DFT results

crystal, symmetry, case, functional, remark, result
tetragonal BiO₂Y₂, "I4/mmm, no. 139", "C-for-O substitution (CO), site fraction 1/10", PBEsol, -, density of electronic states g(E) within roughly 0.4 eV on either side of the Fermi level 0.311 states/eV per atom
tetragonal Co₃GaSc₄, "P4/mmm, no. 123", -, rMS-RPBEl, -, density of electronic states g(E) within roughly 0.4 eV on either side of the Fermi level 0.432 states/eV per atom; near-EF spin polarization 21.44 %; highest spin magnetic moment among all atomic sites 0.978 μ_B
AlB2-type BaGa₂, "P6/mmm, no. 191", -, OFR2, -, density of electronic states g(E) within roughly 0.4 eV on either side of the Fermi level 0.563 states/eV per atom
Pd5Si, Cmcm, "neutral Pd vacancy (next to 12 Pd), 36-atom cell", r2SCAN+D3(BJ), -, density of electronic states g(E) within roughly 0.4 eV on either side of the Fermi level 0.629 states/eV per atom
orthorhombic Au₂SbSr₂, "Immm, no. 71", -, MS0, -, density of electronic states g(E) within roughly 0.4 eV on either side of the Fermi level 0.430 states/eV per atom
hexagonal In₂Pt₃, "P6₃/mmc, no. 194", "Tl-for-In substitution (TlIn) (site 2 of 3), site fraction 1/16", r²SCAN, doubtful, density of electronic states g(E) within roughly 0.4 eV on either side of the Fermi level 0.206 states/eV per atom
orthorhombic B₃Ni₅, "Fmmm, no. 69", "Au-for-Ni substitution (AuNi) (4-fold site), site fraction 1/20", HSE06, -, density of electronic states g(E) within roughly 0.4 eV on either side of the Fermi level 0.315 states/eV per atom
tetragonal Ba₂GeMg₄Sn₃, "P4̄m2, no. 115", "neutral vacancy on the Sn sublattice (VSn) (5-fold site), periodic cell with 30 atoms", r²SCAN, -, density of electronic states g(E) within roughly 0.4 eV on either side of the Fermi level 0.178 states/eV per atom
monoclinic N₇Nb₄Zr₃, "Cm, no. 8", -, PBEsol, -, density of electronic states g(E) within roughly 0.4 eV on either side of the Fermi level 0.331 states/eV per atom
orthorhombic Ge₃Si₃Ti₁₀, "Amm2, no. 38", -, HSE06, -, density of electronic states g(E) within roughly 0.4 eV on either side of the Fermi level 0.422 states/eV per atom
CHf₂Tl MAX phase, -, "S-for-C substitution (SC), x_S = 12.5%", PBEsol, -, density of electronic states g(E) within roughly 0.4 eV on either side of the Fermi level 0.307 states/eV per atom
trigonal Al₃Cu₂NiZr₃, "P31m, no. 157", "Fe-for-Cu substitution (FeCu), site fraction 1/6", PBEsol, -, density of electronic states g(E) within roughly 0.4 eV on either side of the Fermi level 0.622 states/eV per atom
monoclinic PPd₃Sr, "C2/m, no. 12", "neutral P self-interstitial (Pᵢ), periodic cell with 30 atoms", r²SCAN, -, density of electronic states g(E) within roughly 0.4 eV on either side of the Fermi level 0.333 states/eV per atom
tetragonal V₂W, "I4/mmm, no. 139", -, LDA, -, density of electronic states g(E) within roughly 0.4 eV on either side of the Fermi level 1.187 states/eV per atom
cubic Ge₆Ir₇Mn₄, "Im3̄m, no. 229", "Ag-for-Ir substitution (AgIr) (6-fold site), site fraction 1/14", r²SCAN, not the ground state, density of electronic states g(E) within roughly 0.4 eV on either side of the Fermi level 0.418 states/eV per atom; near-EF spin polarization 8.43 %; net μ_spin per cell 37.26 μ_B; highest spin magnetic moment among all atomic sites 4.317 μ_B
orthorhombic Co₂Cu₅Ni, "Pmm2, no. 25", -, BEEF-vdW, -, density of electronic states g(E) within roughly 0.4 eV on either side of the Fermi level 0.752 states/eV per atom; near-EF spin polarization -42.55 %; highest spin magnetic moment among all atomic sites 1.604 μ_B
trigonal C₂HfTa, "P3m1, no. 156", "Mn-for-Hf substitution (MnHf) (site 1 of 3), site fraction 1/9", mBEEF, "doubtful: the run may have ended in a false, metastable or unconverged electronic or spin state", density of electronic states g(E) within roughly 0.4 eV on either side of the Fermi level 0.277 states/eV per atom; near-EF spin polarization 1.98 %; net μ_spin per cell 0.211 μ_B; highest spin magnetic moment among all atomic sites 0.125 μ_B
Ru9Ir7, P3m1, "Pd substituting for Ru (site 7 of 9), 11.1% Pd", rSCAN, -, density of electronic states g(E) within roughly 0.4 eV on either side of the Fermi level 0.936 states/eV per atom
Sc4RuIr3, I4/mmm, -, SG4, -, density of electronic states g(E) within roughly 0.4 eV on either side of the Fermi level 0.315 states/eV per atom
monoclinic Ag₂Cu₃NiSn₂, "Pm, no. 6", -, r²SCAN, -, density of electronic states g(E) within roughly 0.4 eV on either side of the Fermi level 0.355 states/eV per atom
trigonal Ag₂P₄Sr₃Zn₂, "P3̄m1, no. 164", "Sb-for-P substitution (SbP) (3-fold site), site fraction 1/12", HSE06, doubtful, density of electronic states g(E) within roughly 0.4 eV on either side of the Fermi level 0.032 states/eV per atom
orthorhombic C₁₆Hf₄Nb₁₁Sc, "Immm, no. 71", -, PBEsol, -, density of electronic states g(E) within roughly 0.4 eV on either side of the Fermi level 0.314 states/eV per atom
orthorhombic Mo₃Pt₄W, "Fmm2, no. 42", -, WC, -, density of electronic states g(E) within roughly 0.4 eV on either side of the Fermi level 0.676 states/eV per atom
CaPtPdGa2, I-4m2, "Sn substituting for Ga, 1 in 10", BEEF-vdW, -, density of electronic states g(E) within roughly 0.4 eV on either side of the Fermi level 0.501 states/eV per atom